First-principles data

HSE06 run on monoclinic O2Zr [No. 14], missing oxygen atom, charge -1, spin 1/2, on the O site with 4 Zr at a mean 2.21 Å, about C1 symmetry, nucleus: Zr with 6 O at 2.07 to 2.26 Å, 3.43 Å from the atom with the most spin (remark: not checked against measurements) finished: CQ(⁹¹Zr) = -33.8 MHz, asymmetry parameter of the electric-field-gradient (EFG) tensor = 0.19
r2SCAN on HSE06 geometries run on ordered Hf0.5Zr0.5O2 [No. 7], iron replacing hafnium, polar orthorhombic phase, Hf and Zr in alternate (001) planes, charge -1, spin 5/2, about C1 symmetry, nucleus: Zr with 7 O at 2.02 to 2.29 Å, 3.59 Å from the atom with the most spin (remark: not checked against measurements; the sign means little, as η is near 1) finished: CQ(⁹¹Zr) = 21.1 MHz